Calculated properties

Formula & Symmetry & System & Functional & Remark & Calculated band gap [eV] \\
\hline
triclinic HgSn$_{2}$Cd$_{2}$Te$_{5}$ & P-1 & - & hybrid DFT (HSE06) & - & 0.0 \\
trigonal Ga$_{3}$In$_{5}$Te$_{4}$Se$_{4}$ & P3m1 & - & DFT (LDA) & doubtful: the gap is so narrow that the bands may be crossed or inverted & 0.1 \\
monoclinic CuAuK$_{2}$Se$_{2}$ & C2/m & constrained to the Rb$_{2}$AuCuSe$_{2}$ lattice & SG4 & - & 1.3 \\
Sr4Ir4Ga2SiGe & I4mm & - & hybrid DFT (HSE06) & - & 0.0 \\
Sr2ZrO2Se2 & I4/mmm & on the lattice of Sr2ZrO2S2 & CAM-B3LYP & - & 5.4 \\
TiCu2Al & Fm-3m & - & HSE03 & - & 0.0 \\
L12 Co$_{3}$Ti & - & biaxial ε$_{∥}$ = -1.5%, (110) plane & WC & - & 0.0 \\
orthorhombic Pt$_{3}$Pd$_{3}$Zn$_{2}$ & Pmmm & - & AM05 & - & 0.0 \\
Pb2CoNbO6 & Fm-3m & - & rSCAN & doubtful: the cells may be in different spin or electronic states, so their differences needn't come from the stated change & 1.3 \\
rhombohedral TiCaCl$_{6}$ & R-3 & - & TPSSh & - & 3.1 \\
rhombohedral Mo$_{2}$V$_{3}$ & R-3m & -1.5% [11-20] uniaxial strain & DFT (r2SCAN) & - & 0.0 \\
orthorhombic InAl$_{2}$Fe$_{3}$Co$_{6}$ & Immm & -2.25% [100] uniaxial strain & DFT (PBEsol) & - & 0.0 \\